Computed values

* RhSn in P6$_{3}$/mmc: PBEsol+DMFT maximum dynamically screened moment of a d shell in the paramagnetic state 0.000 μ_B, maximum short-time (τ = 0) d-shell moment 1.129 μ_B, effective mass enhancement 1.065
* H$_{4}$MgCdO$_{4}$ in P1: DFT-PBEsol average electron effective mass 0.36 mₑ
* Ca$_{2}$ZrPbO$_{6}$ in R3: DFT-PBEsol static ε$_{r}$ 18.9
* Zn$_{4}$S$_{2}$SeTe in Pm, uniaxial strain ∥ [100]: -0.8%: DFT-r2SCAN volume 22.4 Å3/atom
* Ag$_{5}$Cu$_{3}$ in P4/mmm: r2SCAN+D3(BJ) (remark: doubtful: it includes the strain energy of another functional's geometry) enthalpy of formation 0.09 eV atom⁻¹
* InAlPAs in P3m1, uniaxial strain ∥ [1$\bar{1}$00]: -3%: DFT-r2SCAN E$_{strain}$ 7.182 meV per atom, applied uniaxial stress (σ > 0 for tension) -3.114 GPa
* V$_{4}$GaGeC$_{2}$ in P$\bar{6}$m2: DFT-r2SCAN volume 11.8 Å3/atom
* PtAu$_{4}$ in I4/m: DFT-r2SCAN volume 17.0 Å3/atom
* Ba$_{2}$Mn$_{2}$Ni$_{2}$Sb$_{3}$As in C2: DFT-HSE06 N(E) within ~0.4 eV of E$_{F}$ 0.210 states/eV per atom, spin polarisation near the Fermi level 81.87 %, maximum site-projected spin moment 4.285 μ_B
* infinite-layer SrCuO$_{2}$: DFT-HSE06 N(E) within ~0.2 eV of E$_{F}$ 0.139 states/eV per atom
* In$_{2}$GaAl$_{2}$Sb$_{5}$ in Imm2: DFT-PBEsol average electron effective mass 0.03 mₑ
* Ba2ScO3 in Immm, +1.5% uniaxial strain along [001], other dimensions held: DFT-r2SCAN N(E) within ~0.2 eV of E$_{F}$ 0.122 states/eV per atom, E$_{strain}$ 2.034 meV per atom, applied uniaxial stress (σ > 0 for tension) 2.269 GPa
* Zr3PtCu2Al3 in P-62m: HSE12s+SOC calculated band-gap energy 0.00 eV
* diamond cubic Sn, shear strain of +4.5% between the [110] and [001] directions: TPSS calculated band-gap energy 0.00 eV; vs expt.: unstrained Sn (α (gray tin), Fd-3m): band gap = 0.0 eV (zero-gap)
* PtNi$_{5}$ in P$\bar{6}$m2, under biaxial strain of -1.5% in the (0001) plane: DFT (LDA) volume 11.0 Å3/atom
* V$_{3}$Ir$_{5}$ in Amm2: DFT-HSE06 Debye temperature derived from elastic moduli 438.5 K